Simulation summary

With HSE06, we obtain for MgH2OCl2 in Pnma a calculated max. energy gap near EF of 7.052 eV and a calculated ε(lowest unoccupied) − ε(highest occupied) of 7.052 eV.
With r2SCAN+SOC, we obtain for the point defect Hg_{In} in monoclinic Mg2La3In in C2/m, #12 (1/4 substitution) an energy of substitution of 0.07 eV.
With r2SCAN, we obtain for tetragonal Ti3MoC4 in I4/mmm, #139 a density of electronic states g(E) within roughly 0.2 eV on either side of the Fermi level of 0.287 states/eV per atom.
Calculations on Pt substituting for Ir in IrNi2 in I4/mmm (20% Pt) with optB86b-vdW yield a density of electronic states g(E) within roughly 0.4 eV on either side of the Fermi level of 1.736 states/eV per atom.
Calculations on the point defect Sc_{Hf} in a sheet of HfSn2Se6 (1/4 substitution) with GAM yield an energy of substitution of 0.00 eV.
With r2SCAN, we obtain for the point defect Mg_{Ca} in tetragonal CaRu2P2 in I4/mmm, #139 (1/5 substitution) a lattice parameter a of 4.044 Å, a c-axis length of 9.643 Å, a mean dopant-site bond length (CN = 16) of 3.118 Å and an atomic volume change ΔΩ/Ω0 of -2.195 %.
Calculations on the point defect Na_{Si} in fluorite-type CoSi2 (1/16 substitution) with r2SCAN yield a lattice parameter a of 5.366 Å, a mean dopant-site bond length (CN = 4) of 2.443 Å and an atomic volume change ΔΩ/Ω0 of 2.908 %.
With HSE06, we obtain for a (11-20) slab of rhombohedral Hg3Zn2Te5 in R3m, #160 (9.0 Å thick) a calculated min. direct gap of 1.662 eV.
With r2SCAN, we obtain for the point defect Br_{F} (3-fold site) in monoclinic Na2CrF4 in P2_1/c, #14 (1/16 substitution) a calculated max. energy gap near EF of 1.480 eV and a calculated ε(lowest unoccupied) − ε(highest occupied) of 1.480 eV.
Calculations on the point defect V_{O}⁰ (3-fold site) in tetragonal BaNi2Sn2O7 in I4/mmm, #139 (24-atom cell, chemical potentials of the pure elements) with HSE06 (remark: not the ground state; doubtful: it includes the strain energy of another functional's geometry) yield a formation energy E_f of 4.64 eV.
Calculations on tetragonal MgScZr2C in P4/mmm, #123 with PBEsol yield a density of electronic states g(E) within roughly 0.4 eV on either side of the Fermi level of 0.730 states/eV per atom.
Calculations on tetragonal RaMnSbF in P4/nmm, #129 with PBEsol (remark: not the ground state) yield a volume of 24.5 Å3/atom.